DFT results

- antimony(III) phosphate (P21/m, #11): r²SCAN+rVV10 hole mass (along b) 0.68 m_e, hole mass (at 2° from the normal to the ab plane) 0.86 m_e, hole mass (at 2° from a) 2.5 m_e